formula & space group & method & density of states within about 0.4 eV of the Fermi level [states/eV per atom] \\
\hline
ScTaCo & P4/nbm & r2SCAN & 1.053 \\
HfSSe$_2$TaTe & Pm & rVV10 & 0.474 \\
Fe$_4$NbTi$_6$W & I4/mmm & r2SCAN & 0.600 \\
Ge3Bi2Se3Te3 & R3m & r²SCAN+rVV10 & 0.196 \\